r2SCAN predicts that Ge7Si25 (space group P1) has a C11 of 188 GPa, a C12 of 29.2 GPa, a C13 of 57.6 GPa, a C22 of 188 GPa, a C23 of 57.6 GPa and a C33 of 159 GPa. r2SCAN gives Zn3Pd (space group I4/mmm) a C11 of 164 GPa, a C12 of 144 GPa, a C13 of 96.6 GPa, a C33 of 187 GPa, a C44 of 69.1 GPa and a C66 of 96.3 GPa. r2SCAN gives Pd6Mg2Te (space group P-62m) a C11 of 187 GPa, a C12 of 115 GPa, a C13 of 97.9 GPa, a C33 of 149 GPa and a C44 of 38.3 GPa. r2SCAN+U gives V2MgO4 (space group C2/c) a C44 of 93.4 GPa, a C55 of 87.2 GPa, a C66 of 105 GPa, a C15 of 5.9 GPa, a C25 of 3.5 GPa and a C35 of 1.6 GPa.